Simulation summary

## Mo3V2W3 (space group Immm)
DFT-r2SCAN results
imaginary part of the interband dielectric function at 0.5 eV: 61
imaginary part of the interband dielectric function at 0.75 eV: 39
imaginary part of the interband dielectric function at 1 eV: 37
imaginary part of the interband dielectric function at 1.25 eV: 36
imaginary part of the interband dielectric function at 1.5 eV: 35
imaginary part of the interband dielectric function at 2 eV: 25

## CaCu2Ge (space group P6_3/mmc)
DFT-r2SCAN results
imaginary part of the interband dielectric function at 3 eV: 9.6
imaginary part of the interband dielectric function at 5 eV: 5.5

## Pd5Bi2Se2 (space group C2/m)
DFT-r2SCAN results
imaginary part of the interband dielectric function at 3 eV: 8.7
imaginary part of the interband dielectric function at 5 eV: 4.9

## V4AlC2 (space group Cmcm)
DFT-r2SCAN results
imaginary part of the interband dielectric function at 0.5 eV: 64
imaginary part of the interband dielectric function at 0.75 eV: 39
imaginary part of the interband dielectric function at 1 eV: 31
imaginary part of the interband dielectric function at 1.25 eV: 29
imaginary part of the interband dielectric function at 1.5 eV: 23
imaginary part of the interband dielectric function at 2 eV: 22

## Mg2Pt4Zn3 (space group C2/m)
DFT-r2SCAN results
imaginary part of the interband dielectric function at 0.5 eV: 77
imaginary part of the interband dielectric function at 0.75 eV: 45
imaginary part of the interband dielectric function at 1 eV: 33
imaginary part of the interband dielectric function at 1.25 eV: 20
imaginary part of the interband dielectric function at 1.5 eV: 16
imaginary part of the interband dielectric function at 2 eV: 16

## Sc3Pd2PtGa3 (space group P-62m)
DFT-r2SCAN results
imaginary part of the interband dielectric function at 3 eV: 13
imaginary part of the interband dielectric function at 5 eV: 8.1

## Sc3TiC2S2 (space group P3m1)
DFT-r2SCAN results
imaginary part of the interband dielectric function at 3 eV: 9.7
imaginary part of the interband dielectric function at 5 eV: 8.1

## Au6Cu5Pt (space group Immm)
DFT-r2SCAN results
imaginary part of the interband dielectric function at 3 eV: 8.0
imaginary part of the interband dielectric function at 5 eV: 5.0

## Ca4Mg3Cu2 (space group C2/m)
DFT-r2SCAN results
imaginary part of the interband dielectric function at 3 eV: 3.7
imaginary part of the interband dielectric function at 5 eV: 3.1

## GeNi5Sb (space group P4/mmm)
DFT-r2SCAN results
imaginary part of the interband dielectric function at 0.5 eV: 48
imaginary part of the interband dielectric function at 0.75 eV: 61
imaginary part of the interband dielectric function at 1 eV: 58
imaginary part of the interband dielectric function at 1.25 eV: 48
imaginary part of the interband dielectric function at 1.5 eV: 32
imaginary part of the interband dielectric function at 2 eV: 18

## NbRh6Ti5 (space group Immm)
DFT-r2SCAN results
imaginary part of the interband dielectric function at 3 eV: 23
imaginary part of the interband dielectric function at 5 eV: 12

## TaCrB2 (space group Amm2)
DFT-r2SCAN results
imaginary part of the interband dielectric function at 0.5 eV: 40
imaginary part of the interband dielectric function at 0.75 eV: 32
imaginary part of the interband dielectric function at 1 eV: 33
imaginary part of the interband dielectric function at 1.25 eV: 26
imaginary part of the interband dielectric function at 1.5 eV: 19
imaginary part of the interband dielectric function at 2 eV: 16

## TiPdIn2 (space group P4/mmm)
DFT-r2SCAN results
imaginary part of the interband dielectric function at 0.5 eV: 43
imaginary part of the interband dielectric function at 0.75 eV: 42
imaginary part of the interband dielectric function at 1 eV: 33
imaginary part of the interband dielectric function at 1.25 eV: 29
imaginary part of the interband dielectric function at 1.5 eV: 22
imaginary part of the interband dielectric function at 2 eV: 14

## Ag2Au7Al2 (space group Imm2)
DFT-r2SCAN results
imaginary part of the interband dielectric function at 0.5 eV: 136
imaginary part of the interband dielectric function at 0.75 eV: 74
imaginary part of the interband dielectric function at 1 eV: 46
imaginary part of the interband dielectric function at 1.25 eV: 30
imaginary part of the interband dielectric function at 1.5 eV: 19
imaginary part of the interband dielectric function at 2 eV: 11

## CaY2Zr3N6 (space group C2/m)
DFT-r2SCAN results
imaginary part of the interband dielectric function at 0.5 eV: 9.0
imaginary part of the interband dielectric function at 0.75 eV: 3.2
imaginary part of the interband dielectric function at 1 eV: 1.7
imaginary part of the interband dielectric function at 1.25 eV: 1.0
imaginary part of the interband dielectric function at 1.5 eV: 0.65
imaginary part of the interband dielectric function at 2 eV: 0.44

## CuRh8Y3 (space group R3m)
DFT-r2SCAN results
imaginary part of the interband dielectric function at 3 eV: 13
imaginary part of the interband dielectric function at 5 eV: 7.4

## FeMn3Mo2 (space group P6_3/mmc)
DFT-r2SCAN results
imaginary part of the interband dielectric function at 3 eV: 26
imaginary part of the interband dielectric function at 5 eV: 12

## AlCuY2 (space group P4/mmm)
DFT-r2SCAN results
imaginary part of the interband dielectric function at 0.5 eV: 22
imaginary part of the interband dielectric function at 0.75 eV: 20
imaginary part of the interband dielectric function at 1 eV: 21
imaginary part of the interband dielectric function at 1.25 eV: 24
imaginary part of the interband dielectric function at 1.5 eV: 23
imaginary part of the interband dielectric function at 2 eV: 20

## CuGaScY (space group F-43m)
DFT-r2SCAN results
imaginary part of the interband dielectric function at 3 eV: 12
imaginary part of the interband dielectric function at 5 eV: 7.5

## Ca4Pd3Ag (space group P4/mmm)
DFT-r2SCAN results
imaginary part of the interband dielectric function at 3 eV: 4.7
imaginary part of the interband dielectric function at 5 eV: 3.7

## Ca3In4Ge2 (space group P-62m)
DFT-r2SCAN results
imaginary part of the interband dielectric function at 3 eV: 15
imaginary part of the interband dielectric function at 5 eV: 4.1

## Ga2Pt4Sr (space group P4_2/mnm)
DFT-r2SCAN results
imaginary part of the interband dielectric function at 0.5 eV: 32
imaginary part of the interband dielectric function at 0.75 eV: 21
imaginary part of the interband dielectric function at 1 eV: 21
imaginary part of the interband dielectric function at 1.25 eV: 21
imaginary part of the interband dielectric function at 1.5 eV: 18
imaginary part of the interband dielectric function at 2 eV: 21

## CuAu2Zn3 (space group Cmmm)
DFT-r2SCAN results
imaginary part of the interband dielectric function at 3 eV: 8.7
imaginary part of the interband dielectric function at 5 eV: 4.5

## Y5BiTe4 (space group I4/mmm)
r2SCAN+rVV10 results
imaginary part of the interband dielectric function at 0.5 eV: 13
imaginary part of the interband dielectric function at 0.75 eV: 4.0
imaginary part of the interband dielectric function at 1 eV: 2.7
imaginary part of the interband dielectric function at 1.25 eV: 2.8
imaginary part of the interband dielectric function at 1.5 eV: 3.1
imaginary part of the interband dielectric function at 2 eV: 3.7

## AgLa2Sn3 (space group Fmmm)
DFT-r2SCAN results
imaginary part of the interband dielectric function at 3 eV: 15
imaginary part of the interband dielectric function at 5 eV: 7.5

## Ag3Au2Zn8 (space group R-3m)
DFT-r2SCAN results
imaginary part of the interband dielectric function at 3 eV: 10
imaginary part of the interband dielectric function at 5 eV: 4.0

## CHf2Sc2Sn2 (space group I4/mmm)
DFT-r2SCAN results
imaginary part of the interband dielectric function at 3 eV: 13
imaginary part of the interband dielectric function at 5 eV: 10

## Al4Cu2Zr3 (space group C2/m)
DFT-r2SCAN results
imaginary part of the interband dielectric function at 3 eV: 12
imaginary part of the interband dielectric function at 5 eV: 12

## AlSnTi4 (space group C2/m)
DFT-r2SCAN results
imaginary part of the interband dielectric function at 3 eV: 17
imaginary part of the interband dielectric function at 5 eV: 8.4

## Ga3La2Ni2Sn (space group Cmmm)
DFT-r2SCAN results
imaginary part of the interband dielectric function at 3 eV: 10
imaginary part of the interband dielectric function at 5 eV: 8.6

## GaSiTi4 (space group P4/mcc)
DFT-r2SCAN results
imaginary part of the interband dielectric function at 0.5 eV: 55
imaginary part of the interband dielectric function at 0.75 eV: 42
imaginary part of the interband dielectric function at 1 eV: 30
imaginary part of the interband dielectric function at 1.25 eV: 25
imaginary part of the interband dielectric function at 1.5 eV: 22
imaginary part of the interband dielectric function at 2 eV: 21

## PdRh2Y2 (space group P4/mbm)
DFT-r2SCAN results
imaginary part of the interband dielectric function at 0.5 eV: 34
imaginary part of the interband dielectric function at 0.75 eV: 37
imaginary part of the interband dielectric function at 1 eV: 32
imaginary part of the interband dielectric function at 1.25 eV: 28
imaginary part of the interband dielectric function at 1.5 eV: 29
imaginary part of the interband dielectric function at 2 eV: 28